Simulation summary

crystal  case  functional  result
isobutane adsorbed on α-cristobalite SiO2(101) with 4.9 single silanols per nm²  coverage 0.61 per nm², intact  r2SCAN+rVV10  distortion energy of the surface on adsorption 0.01 eV; ΔE_def of the adsorbate 0.01 eV; interaction energy between the distorted adsorbate and distorted surface -0.38 eV; Ec^nl contribution to E_ads -0.24 eV
AlCl3 on hydroxylated α-Al2O3(0001) with 15.3 bridging OH per nm²  coverage 0.73 per nm², intact  r2SCAN+rVV10  distortion energy of the surface on adsorption 0.89 eV; ΔE_def of the adsorbate 0.96 eV; interaction energy between the distorted adsorbate and distorted surface -4.42 eV; Ec^nl contribution to E_ads -0.37 eV; change in zero-point energy upon adsorption 0.04 eV; top harmonic vibrational wavenumber of the adsorbate 647 1/cm
BCl3 adsorbed on Si(111), with one CH3 on each top Si atom  coverage 0.87 per nm², intact  r2SCAN+rVV10  distortion energy of the surface on adsorption 0.00 eV; ΔE_def of the adsorbate 0.00 eV; interaction energy between the distorted adsorbate and distorted surface -0.30 eV; Ec^nl contribution to E_ads -0.20 eV; change in zero-point energy upon adsorption 0.01 eV; top harmonic vibrational wavenumber of the adsorbate 944 1/cm
imidazole adsorbed on hydroxylated monoclinic HfO2(-111), with 2.3 terminal OH and 2.3 bridging OH per nm²  coverage 0.76 per nm², intact  r2SCAN+rVV10  distortion energy of the surface on adsorption 0.27 eV; ΔE_def of the adsorbate 0.04 eV; interaction energy between the distorted adsorbate and distorted surface -1.98 eV; Ec^nl contribution to E_ads -0.33 eV